Computed values

orthorhombic BaGeOF₄ [Pbcm], at 600 K | r2SCAN | lattice thermal conductivity 1.4 W/(m K) | isotopically pure lattice thermal conductivity 1.4 W/(m K) | lattice thermal conductivity in 100 nm grains 1.3 W/(m K) | lattice thermal diffusivity 0.49 mm²/s | isochoric heat capacity 2.89 MJ/(m³ K) | heat capacity weighted anharmonic linewidth percent of frequency 5.8
β-La2WO6 [P212121], at 300 K | r2SCAN | lattice thermal conductivity 0.86 W/(m K) | isotopically pure lattice thermal conductivity 0.87 W/(m K) | lattice thermal conductivity in 100 nm grains 0.83 W/(m K) | lattice thermal diffusivity 0.36 mm²/s | isochoric heat capacity 2.36 MJ/(m³ K) | heat capacity weighted anharmonic linewidth percent of frequency 4.5